Calculated properties

Formula  Space group  System  Theory  Result  experiment
β-LaSc3(BO3)4  R32  -  r2SCAN+U  magnetic moment 0.00 μB per atom  -
silver niobium selenide (AgNb2Se4)  P3m1  -  r2SCAN+rVV10  mass density 6.79 g/cm3; energy relative to competing phases 38 meV/atom; crystal binding energy relative to isolated atoms 4.76 eV/atom; DOS(EF) 0.50 per eV per atom  -
zinc manganese selenide (Zn3MnSe4)  P-43m  -  r2SCAN+rVV10  K0 64 GPa  -
magnesium chromium vanadium selenide (MgCr2V2Se8)  Imm2  (110) face  r²SCAN  workfunction 5.72 eV  -
ZnSn(BO3)2  R-3  temperature: 300, mass of: Zn, mass: 40.1  Boltzmann equation in the hybrid HSE06, with Zn's mass set to 40.1  average lattice thermal conductivity at 300 K from the Boltzmann transport equation (HSE06, mass of one element changed) 9.42 W m-1 K-1; κL along the highest-κL direction with one element's mass modified (BTE, HSE06, 300 K) 10.56 W m-1 K-1; HSE06 Boltzmann-transport lattice thermal conductivity κl along the poorest-conducting direction at 300 K after mass substitution on one element 7.13 W m-1 K-1; ratio of maximum to minimum directional lattice thermal conductivity at 300 K from the Boltzmann transport equation with HSE06 and a modified atomic mass for one element 1.48; average isotopically pure lattice thermal conductivity at 300 K (BTE, HSE06, atomic mass of one element changed) 9.74 W m-1 K-1; mean relative phonon linewidth at 300 K (BTE, HSE06, one element's mass changed) 1.42 %  -
zirconium nitride (ZrN)  P6_3/mmc  (10-10) face  r²SCAN  surface formation energy 2.09 J/m²  -
indium antimonide (InSb)  -  -  r2SCAN+rVV10  mass density 5.67 g/cm3; energy relative to competing phases -183 meV/atom; crystal binding energy relative to isolated atoms 2.92 eV/atom  density = 5780 kg/m³ (zincblende, 298 K), cohesive energy = 2.71 eV per atom (enthalpy of atomization)
ZrNiIr  P63/mmc  -  G0W0 from r2SCAN  G0W0 quasiparticle lifetime of electrons 2 eV above the Fermi level 9.7 fs; λ_IMFP of electrons at an energy of 2 eV (G0W0) 3.1 nm; λ_IMFP of electrons at an energy of 5 eV (G0W0) 1.1 nm; G0W0 hole lifetime at 2 eV 4.5 fs; hole λ_inel (2 eV, G₀W₀) 0.8 nm  -